First-principles data

| compound | symmetry | system | theory | remark | result |
|---|---|---|---|---|---|
| CdHg2Zn2Te5 | R3m | - | Stillinger-Weber (force field) | - | frequency of the lowest Γ-point optical mode (negative values denote imaginary frequencies) 23.09 cm-1 |
| hexagonal MnAgGa | P63/mmc | - | PET-OMat-S (machine-learned potential) | - | frequency of the lowest Γ-point optical mode (negative values denote imaginary frequencies) 30.62 cm-1 |
| monoclinic InHgBi2As2 | Pm | same cell size and shape as CdHgBi2As2 | PET-OMat-S (machine-learned potential) | - | frequency of the lowest Γ-point optical mode (negative values denote imaginary frequencies) 30.55 cm-1 |
| hexagonal InYAl | P63/mmc | - | HSE06 | - | frequency of the lowest Γ-point optical mode (negative values denote imaginary frequencies) 52.29 cm-1 |
| HfRhPtAu | Pmmm | - | r²SCAN | - | frequency of the lowest Γ-point optical mode (negative values denote imaginary frequencies) 97.12 cm-1 |
| tetragonal Ti3BC3 | P4/mmm | - | HSE06 | - | frequency of the lowest Γ-point optical mode (negative values denote imaginary frequencies) 206.1 cm-1 |
| LaPtNiAl | R3m | - | GGA-PBEsol | - | frequency of the lowest Γ-point optical mode (negative values denote imaginary frequencies) 88.48 cm-1; phonon-limited basal-plane resistivity at room temperature 14.58 micro-ohm cm; e-ph resistivity at room temperature (I ∥ c) 30.06 micro-ohm cm; electron-phonon interaction constant lambda 0.342; average distance an electron travels between collisions at room temperature 7.891 nm |
| hexagonal CaAg2Ga3 | P6/mmm | - | GGA-PBEsol | doubtful | frequency of the lowest Γ-point optical mode (negative values denote imaginary frequencies) 23.72 cm-1 |
| trigonal HfTi2S6 | P-31m | - | LDA | - | frequency of the lowest Γ-point optical mode (negative values denote imaginary frequencies) 85.91 cm-1 |
| orthorhombic SrLiIn4Pd2 | Immm | - | PET-OMat-S (machine-learned potential) | - | frequency of the lowest Γ-point optical mode (negative values denote imaginary frequencies) 70.45 cm-1 |
| rhombohedral BaMgTe2 | R3m | - | r²SCAN | - | frequency of the lowest Γ-point optical mode (negative values denote imaginary frequencies) 71.69 cm-1; directionally averaged lattice thermal conductivity κ_L at room temperature 1.450 W/m-K; κ_lat ⊥ c at room temperature 1.280 W/m-K; c-axis component of the lattice thermal conductivity tensor at room temperature 1.790 W/m-K; directionally averaged lattice thermal conductivity at room temperature without isotope scattering 1.459 W/m-K |
| tetragonal Mo2Ag2Cu | I4mm | at 12 gigapascals | r²SCAN | - | frequency of the lowest Γ-point optical mode (negative values denote imaginary frequencies) 90.26 cm-1 |